First-principles data

[r²SCAN+U] orthorhombic gadolinium tungstate (Pbcn, #60): formation energy per atom = -2.74 eV atom⁻¹; vs experiment: Gd2W3O12 (C2/c): formation enthalpy = -4607 kJ/mol (298 K)
[r2SCAN] ScZrAs2 (I41/amd): shear modulus μ = 68 GPa, elastic modulus = 169 GPa
[r²SCAN+rVV10] FeTa4S8 (P63/mmc): D_calc = 7.43 g/cm^3, formation energy with respect to competing phases = -10 meV per atom, cohesive energy of the solid = 6.03 eV atom⁻¹, N(EF) = 0.37 per eV per atom
[Boltzmann equation in r²SCAN+rVV10] monoclinic CrPSe₂S₂ (C2/m, #12): r2SCAN BTE coherent share of κ_lat at 300 K = 1.35 %, r2SCAN BTE mode-averaged phonon linewidth normalized by frequency at 300 K = 0.83 %
[HSE06] Ca3Ga2N4 (C2/c): calculated smallest direct gap = 3.18 eV
[r²SCAN+rVV10] orthorhombic Y₄BSe₃ (Cmmm, #65): volume = 22.9 Å³ per atom
[r2SCAN] PdTe5 (P2/m): D_calc = 6.97 g/cm^3, formation energy with respect to competing phases = 33 meV per atom, cohesive energy of the solid = 2.71 eV atom⁻¹, N(EF) = 0.38 per eV per atom
[HSE06] spinel MgY₂Te₄: volume = 35.1 Å³ per atom
[r²SCAN+rVV10] InAl7As8 (F-43m): shear modulus μ = 42 GPa, elastic modulus = 106 GPa
[HSE06] tetragonal BeLi₂SiS₄ (I-4, #82): lattice thermal conductivity κa at 300 K (Boltzmann transport, HSE06 hybrid functional) = 15.53 W m⁻¹ K⁻¹, BTE-calculated LTC along the b axis at 300 K using HSE06 = 15.53 W m⁻¹ K⁻¹, lattice thermal conductivity along the c axis at 300 K (BTE, HSE06) = 16.81 W m⁻¹ K⁻¹, phonon MFP at 50% of cumulative κL at 300 K from the HSE06 Boltzmann transport equation = 87.3 nm, average lattice thermal conductivity without isotope scattering at 300 K from the Boltzmann transport equation using HSE06 = 16.21 W m⁻¹ K⁻¹, τ_4ph⁻¹/τ_tot⁻¹ for heat-carrying phonons at T = 300 K (HSE06, Boltzmann equation) = 7.9 %
[r2SCAN] orthorhombic Cu₆Li₆Na (Immm, #71): second-largest principal plasma energy ħω_p as a fraction of the largest = 0.98, flat-surface absorptance averaged over the solar spectrum = 24 %, −Re(ε)/Im(ε) at a wavelength of 1064 nm = 1.89, optical reflectivity at a wavelength of 1064 nm = 83 %, polarization-dependent reflectance difference (1064 nm) = 15 points
[r2SCAN] tetragonal Ti₅GeSi₂ (I4/mcm, #140): formation energy per atom = -0.75 eV atom⁻¹
[r2SCAN] Li5MgIn2 (I4/mmm), (001) surface: E_surf = 0.64 J m⁻²
[r2SCAN] triclinic Pb₂Fe₁₃ (P-1, #2), (1-21) slab: E_surf = 1.54 J m⁻²
[r2SCAN] Ca3Mo2O7 (Cmc21): maximum atomic magnetic moment μ_max = 0.87 Bohr magnetons, magnetization = 0.00 T, energy of the lowest non-ferromagnetic order relative to the ferromagnetic state = -117 meV per magnetic atom
[r2SCAN] orthorhombic PdP₂O₆ (Pmna, #53): D_calc = 3.59 g/cm^3, formation energy with respect to competing phases = -45 meV per atom, cohesive energy of the solid = 4.95 eV atom⁻¹
[r²SCAN+rVV10] rhombohedral Sn₂K₂O₃, (01-15) slab: E_surf = 0.59 J m⁻²
[Boltzmann equation in r²SCAN+rVV10] tetragonal Cu₃BiSe₄ (I-42m, #121): r2SCAN BTE coherent share of κ_lat at 300 K = 5.00 %, r2SCAN BTE mode-averaged phonon linewidth normalized by frequency at 300 K = 2.70 %
[r²SCAN+rVV10] orthorhombic SnPtSr (Pnma, #62), (210) slab: vacuum work function = 3.26 eV
[r²SCAN's bands fitted to HSE06's (with spin-orbit coupling)] kesterite-type CZGeS: band gap used in the calculation (HSE06 with spin-orbit coupling) = 2.16 eV
[r²SCAN+rVV10] orthorhombic Al₂InN₃ (Cmc2₁, #36): phonon thermal conductivity κph in the direction where it is highest, from the Boltzmann equation with r2SCAN at 300 K = 67.96 W m⁻¹ K⁻¹
[phonons at Γ and the response to a field (r²SCAN)] orthorhombic Ba₃CO₃Cl₄ (Pnma, #62): static dielectric constant used in AMSET = 9.5, effective phonon energy for polar optical scattering = 26 meV
[phonons alone in r²SCAN, at 300 K] MnP-type nickel monosilicide: conduction-electron mean free path at 300 K calculated with r2SCAN plus any correction for spin-orbit interaction = 14.6 nm, intrinsic (phonon-limited) resistivity ρe-ph at T = 300 K (r²SCAN plus SOC correction, if any) = 9.13 μΩ-cm
[QSGW] monoclinic BeZnSi₂N₄ (Pc, #7): calculated electronic band gap = 7.32 eV